Computed values

Formula  Space group  Functional  Remark  Result
covellite copper(II) sulfide  -  revPBE  -  density of electronic states g(E) within roughly 0.4 eV on either side of the Fermi level 0.328 states/eV per atom
RuH3  R-3c, rhombohedral  DFT-PBEsol  doubtful: it includes the strain energy of another functional's geometry  formation enthalpy 0.21 eV/atom